Crystal & Space group & System & Functional & Remark & Result & observed \\
\hline
NbPdZn$_{2}$ & P4/mmm & (110) slab, t$_{film}$ = 6.1 Å & PET-MAD-S 1.6 (machine-learned potential) & - & surface energy σ 1.73 J/m^2 & - \\
Co$_{4}$Pt$_{5}$Ni & P4/mmm & (110) slab, t$_{film}$ = 7.5 Å & DFT (PBEsol) & - & theoretical electronic band gap 0.00 eV & - \\
Sc$_{7}$CoCl$_{12}$ & R$\bar{3}$ & Ca replacing Sc (next to 5 Cl and 1 Co), 1/14 substitution & DFT (PBEsol) & - & energy of substitution -0.06 eV & - \\
Ba$_{2}$Au$_{3}$Ga$_{4}$Ge & C222 & - & HSE12s & - & near-Fermi-level density of states (DOS, window half-width ≈ 0.4 eV) 0.439 states/eV per atom & - \\
Mn2Ga5 & P4/mbm & - & r2SCAN+rVV10 & doubtful: it includes the strain energy of another functional's geometry & heat of formation -0.19 eV/atom & - \\
RbTlAu$_{2}$I$_{4}$ & I222 & (010) slab, t$_{film}$ = 4.3 Å & r2SCAN meta-GGA & - & ionization potential 5.89 eV & - \\
Rb$_{2}$KOCl & Cmcm & - & r2SCAN meta-GGA & - & heat of formation -1.55 eV/atom & - \\
Zn3Cd5Te8 & P1 & - & DFT (PBEsol) & - & mean Cd–neighbor distance (4 nearest neighbors) 2.812 Å & - \\
RbAlS$_{2}$ & C2/c & - & HSE12s & - & median optical excitation energy 8.291 eV & - \\
Cu$_{2}$Al$_{3}$ & Fmmm & - & r2SCAN meta-GGA & - & density ρ 5.016 g/cm^3; avg. NN distance r$_{NN}$ 2.605 Å; mean Cu–neighbor distance (8 nearest neighbors) 2.606 Å & - \\
CoPd$_{2}$Ni & Cmmm & - & r2SCAN meta-GGA & doubtful: the cell isn't fully relaxed & near-Fermi-level density of states (DOS, window half-width ≈ 0.4 eV) 0.840 states/eV per atom; spin polarisation near the Fermi level -68.96 %; maximum spin magnetic moment on a single atom 2.193 μB & - \\
SrSn$_{2}$Te$_{3}$ & P$\bar{3}$m1 & - & PET-OMat-S (machine-learned potential) & - & bulk modulus B 36 GPa & - \\
SrIn$_{8}$ & I4/mmm & - & PET-OMAD-S (machine-learned potential) & doubtful: it relaxed to a cell whose proportions differ from the given one's by over 8%; without LO-TO splitting & highest-frequency Γ mode without LO–TO splitting 112 cm^-1 & - \\
Ag$_{2}$SnTe$_{3}$ & Fdd2 & - & HSE06 hybrid DFT & doubtful: the gap is so narrow that the bands may be inverted & electron band mass 0.04 m_0 & - \\
Mg$_{2}$ScSn$_{3}$ & Cmmm & (010) slab, t$_{film}$ = 14.3 Å & DFT (PBEsol) & - & near-Fermi-level density of states (DOS, window half-width ≈ 0.2 eV) 0.465 states/eV per atom & - \\
Hf$_{2}$PdGe$_{2}$ & P4/mbm & - & r2SCAN meta-GGA & - & near-Fermi-level density of states (DOS, window half-width ≈ 0.2 eV) 0.372 states/eV per atom & - \\
Zr6PdTe2 & P-62m & (10-10) surface, 6.7 Å film & HSE06 hybrid DFT & - & vacuum work function 3.71 eV & - \\
Fe4Pd5 & I4/mmm & - & EAM (force field) & - & stiffness matrix element C44 84.62 GPa; VRH Poisson's ratio 0.359; isotropic aggregate V$_{P}$ 4.960 km s⁻¹; aggregate shear-wave velocity V$_{S}$ 2.328 km s⁻¹; elastic Debye temperature θ$_{D}$ 328.2 K & - \\
ZnMnSiO$_{5}$ & P$\bar{1}$ & Re replacing Mn (site 1 of 2), 1/4 substitution & r2SCAN+rVV10 & not the ground state; doubtful: it includes the strain energy of another functional's geometry & energy of substitution 1.44 eV & - \\
Ti4Pt4GeSi3 & I-42m & Pb substituting for Si (site 2 of 2), 1 in 6 & LDA+SOC & - & energy of substitution 1.74 eV & - \\
HfSnPtS$_{6}$ & - & Al replacing Pt in a sheet, 1/4 substitution & r2SCAN meta-GGA & - & theoretical width of the largest electronic gap close to E$_{F}$ 1.851 eV; theoretical energy separation between the highest filled and lowest empty states 0.000 eV & - \\
Sr$_{3}$Mg$_{2}$Al$_{4}$ & C2/m & (010) slab, t$_{film}$ = 4.8 Å & r2SCAN meta-GGA & - & near-Fermi-level density of states (DOS, window half-width ≈ 0.2 eV) 0.520 states/eV per atom & - \\
HfTaFe$_{4}$ & F$\bar{4}$3m & neutral missing Ta atom, 24-atom cell, μ$_{i}$ = μ$_{i}$(pure element) & r2SCAN meta-GGA & - & defect formation energy 2.99 eV & - \\
NpAsTe & P4/nmm & - & DFT (PBEsol) & - & lattice parameter a 4.055 Å; lattice constant c 8.694 Å; density ρ 10.21 g/cm^3; avg. NN distance r$_{NN}$ 2.965 Å; shortest interatomic distance 2.867 Å & a = 4.23, c = 8.982 Å (ZrSiS type) \\
ZrIrRhIn & I-4m2 & neutral Rh-on-Zr antisite, 32-atom cell & r2SCAN meta-GGA & - & average outward relaxation of the first-neighbor shell around the defect -0.052 Å; largest atomic shift in the host crystal 0.115 Å & - \\
RaHfO$_{3}$ & Pm$\bar{3}$m & - & RS-DDH & - & theoretical width of the largest electronic gap close to E$_{F}$ 5.565 eV; theoretical energy separation between the highest filled and lowest empty states 5.565 eV & - \\
ordered Ge$_{0.2}$Si$_{0.8}$ & I4$_{1}$/amd & - & PET-OMAD-S (machine-learned potential) & - & heat of formation 0.01 eV/atom & - \\
hexagonal GeO$_{2}$ & - & (10$\bar{1}$1) slab, t$_{film}$ = 3.4 Å & DFT (PBEsol) & - & surface energy σ 1.11 J/m^2 & - \\
ordered Fe$_{4}$NiIn$_{0.5}$Ga$_{1.5}$ & Pm & - & PET-OMat-S (machine-learned potential) & - & isotropic shear modulus μ (Hill approximation) 58.09 GPa; polycrystalline Young's modulus (Hill) 152.7 GPa; maximum phonon frequency at Γ (simulation cell) 277.4 cm^-1; mixing enthalpy with respect to R$\bar{3}$m Fe$_{4}$NiGa$_{2}$ and R$\bar{3}$m Fe$_{4}$NiIn$_{2}$ 12.18 meV atom⁻¹; VRH Poisson's ratio 0.314; isotropic aggregate V$_{P}$ 5.055 km s⁻¹ & - \\
orthorhombic perovskite ZnGeO$_{3}$ & - & Si replacing Ge, 1/8 substitution & MACE-MPA-0+D3(BJ) (machine-learned potential) & - & energy of substitution -2.62 eV & - \\
ordered LaRh$_{2}$Ga$_{1.5}$Al$_{0.5}$ & C222 & - & DFT (PBEsol) & - & near-Fermi-level density of states (DOS, window half-width ≈ 0.4 eV) 0.556 states/eV per atom & - \\
MgY2Rh & P4/mmm & Ca substituting for Mg, 1 in 8 & HSE06 hybrid DFT & - & energy of substitution 0.88 eV & - \\